First-principles data

Calculations on Al₂SiO₅/GaN(0001) interface with a nearby nitrogen vacancy (1.5 Å inside GaN from its Ga-polar (0001) interface with Al₂SiO₅ (interface 1), bonded to 4 Ga) with HSE06 (remark: one site in one model; a metastable level; the defect moves or rebonds away from this site; includes a wider rearrangement of the stack; not converged with the cell's size; this method missed its lab check) yield a defect transition level (+3/+2) above E_V of GaN of 2.68 eV, a (+3/+2) charge transition level below the CBM of GaN of 0.53 eV, an E_t − E_v (+3/+2), a-Al₂SiO₅ of 3.47 eV, a thermodynamic transition level (+3/+2), energy below the conduction band minimum of amorphous Al₂SiO₅ of 2.25 eV, a defect transition level (+2/+1) above E_V of GaN of 2.08 eV and a (+2/+1) charge transition level below the CBM of GaN of 1.13 eV.

With r²SCAN, we obtain for fluorine on the nitrogen site near the Al₂O₃/GaN(0001) interface (0.4 Å deep in GaN, interface 1, Ga-face (0001) GaN/Al₂O₃) (remark: one site in one model; one charge is only metastable; includes a wider rearrangement of the stack; the same calculation in HSE06 missed its lab check) a defect transition level (0/-1) above E_V of GaN of 2.98 eV, a defect transition level (0/-2) above E_V of GaN of 2.70 eV and a defect transition level (-1/-2) above E_V of GaN of 2.43 eV.

With r²SCAN, we obtain for Si on N's site near the interface of Si3N4 on the polar faces of GaN (3.9 Å into the GaN from interface 1, the Ga face, (0001), of GaN against Si3N4) (remark: one site in one model; a metastable level in HSE06; the same calculation in HSE06 missed its lab check) a defect transition level (0/-1) above E_V of GaN of 1.42 eV.

With HISS, we obtain for H_i near the SiO₂/GaN(11̄00) interface (amorphous SiO₂ layer, 0.1 Å away from interface 1, bonded to 1 oxygen when the charge is +1 and to 1 silicon when it is -1) (remark: one site in one model; its depth differs with its charge; the same calculation in HSE06 missed its lab check) a defect transition level (+1/-1) above E_V of GaN of 3.26 eV.

With TASK, we obtain for Ga-vacancy defect near the interface of a pseudomorphically strained Al₀.₅Ga₀.₅N epilayer on GaN(0001) (interface 1: Ga-polar GaN(0001) against Al₀.₅Ga₀.₅N, site 6.2 Å into GaN with 4 N neighbours) (remark: one site in one model; a metastable level in HSE06; the defect moves or rebonds away from this site; the same calculation in HSE06 missed its lab check) a defect transition level (+3/+2) above E_V of GaN of 0.45 eV.

With TASK, we obtain for HfO₂/GaN(0001) interface with a nearby oxygen vacancy (Ga-face (0001) GaN/a-HfO₂ interface 1, site 3.7 Å into the HfO₂, bonded to 3 Hf) (remark: one site in one model; one charge is only metastable; the glass itself may hold the carrier; not converged with the cell's size; the same calculation in HSE06 missed its lab check) a defect transition level (+1/0) above E_V of GaN of 3.72 eV.